First-principles data

* MoW2Al (space group Imm2): WC (remark: doubtful: it includes the strain energy of another functional's geometry) enthalpy of mixing ΔH_mix from the Immm end members Mo3Al and W3Al 6.103 meV atom⁻¹